Simulation summary

We ran OFR2 on Cu3AgO4 (Pmmm) and found that its theoretical E_gap is 0.00 eV.